Computed values

| Formula | Case | Theory | Remark | Result |
|---|---|---|---|---|
| oxygen vacancy (V_O) in amorphous InGaZnO4 quenched at 270 K/ps | site-averaged | DD-PBE0 | a learned potential made the glass; not checked against measurements; in r2SCAN it would probably ionise first at most sites; a larger cell would probably lower r2SCAN's barrier at most sites | minimum single-hop barrier for vacancy migration, q = 0 1.65 eV |
| interstitial H in amorphous In-Ga-Zn oxide (In:Ga:Zn = 5:1:6) | mean over sites | HISS | a learned potential made the glass; not checked against measurements; in r2SCAN it would probably ionise first at some sites | lowest elementary-step migration energy of metal-bound H to another metal, charge -1 0.87 eV |
| interstitial H in a non-crystalline In-Ga-Zn mixed oxide (In:Ga:Zn = 2:1:1 by moles of metal) | 3-site average, hydroxyl O surrounded by 1 In and 2 Zn | DFT-HSE06 | a learned potential made the glass; not checked against measurements | minimum one-hop energy barrier, proton to another O atom, q = +1 1.01 eV |
| interstitial H in a non-crystalline In-Ga-Zn mixed oxide (In:Ga:Zn = 2:1:3 by moles of metal) | site-averaged (5 sites), 2 Zn around each site | DFT-HSE06 | a learned potential made the glass; not checked against measurements; in r2SCAN it would probably ionise first at some sites | lowest elementary-step migration energy of metal-bound H to another metal, charge -1 0.86 eV |
| interstitial H in amorphous In-Zn oxide (In:Zn = 1:1) | mean over 8 sites with 3 In around the hydroxyl's O | DFT-HSE06 | a learned potential made the glass; not checked against measurements | minimum one-hop energy barrier, proton to another O atom, q = +1 0.81 eV |
| a-In-Ga-O (In:Ga = 2:1) containing an H_i defect | site-averaged | HSE06 (relaxed in HSE06) | a learned potential made the glass; not checked against measurements; only 12 of 32 sites gave a value; in r2SCAN it would probably ionise first at some sites; a larger cell would probably lower r2SCAN's barrier at most sites | smallest single-jump barrier for metal-bonded H to form a hydroxyl group, charge state -1 1.27 eV |
| interstitial H in a non-crystalline In-Ga-Zn mixed oxide (In:Ga:Zn = 3:1:1 by moles of metal) | site-averaged | HSE06 (relaxed in HSE06) | a learned potential made the glass; not checked against measurements; only 6 of 32 sites gave a value; a larger cell would probably lower r2SCAN's barrier at most sites | smallest single-jump barrier for metal-bonded H to form a hydroxyl group, charge state -1 0.77 eV |
| V_O-2H complex in a-InGaZnO with In:Ga:Zn = 1:3:6 | site-averaged | HSE06 (relaxed in HSE06) | a learned potential made the glass; not checked against measurements | min. single-hop barrier (2 metal-bound H → 1 metal-bound H + OH, charge 0) 1.21 eV; lowest elementary-step migration energy of metal-bound H to another metal, charge 0 0.80 eV |
| a-Ga-Zn-O (Ga:Zn = 1:1) containing an H_i defect | site-averaged | DFT-r2SCAN | a learned potential made the glass; not checked against measurements; in r2SCAN it would probably ionise first at some sites | lowest elementary-step migration energy of metal-bound H to another metal, charge -1 0.78 eV |
| an O vacancy in amorphous Ga-Zn oxide (Ga:Zn = 2:1) | mean over sites | DD-PBE0 | a learned potential made the glass; not checked against measurements | minimum single-hop barrier for vacancy migration, q = +2 0.85 eV |
| H2 molecule at an interstitial site in amorphous InGaZnO with an In:Ga:Zn ratio of 4:2:3 | mean of void-adjacent sites | HISS | a learned potential made the glass; not checked against measurements | lowest single-hop barrier for H2 dissociation into a metal-bound H and a hydroxyl in charge state 0 0.55 eV; lowest E_m (single H2 hop, q = 0) 1.50 eV |
| an O vacancy holding two H in amorphous In-Zn oxide (In:Zn = 2:1) | mean over sites | DD-PBE0 | a learned potential made the glass; not checked against measurements; in r2SCAN it would probably ionise first at some sites | lowest elementary-step migration energy of metal-bound H to another metal, charge 0 0.92 eV |
| oxygen vacancy in amorphous In–Ga–O (In:Ga = 1:1) | site-averaged (5 sites), O site coordinated by 3 In + 1 Ga | DFT-HSE06 | a learned potential made the glass; not checked against measurements | minimum single-hop barrier for vacancy migration, q = +2 0.65 eV |
| oxygen vacancy in amorphous Ga–Zn–O (Ga:Zn = 1:5) | site-averaged | HSE06 (relaxed in HSE06) | a learned potential made the glass; not checked against measurements | minimum single-hop barrier for vacancy migration, q = +2 0.78 eV |
| O vacancy with one H inside, in amorphous InZnO (cation ratio In:Zn = 1:3) | site-averaged | DFT-r2SCAN | a learned potential made the glass; not checked against measurements; in r2SCAN it would probably ionise first at some sites | smallest single-jump barrier for metal-bonded H to form a hydroxyl group, charge state +1 1.16 eV |
| interstitial molecular H2 in amorphous gallium zinc oxide (Ga:Zn = 1:2) | mean of void-adjacent sites | DD-PBE0 | a learned potential made the glass; not checked against measurements | lowest single-hop barrier for H2 dissociation into a metal-bound H and a hydroxyl in charge state 0 0.47 eV; lowest E_m (single H2 hop, q = 0) 0.85 eV |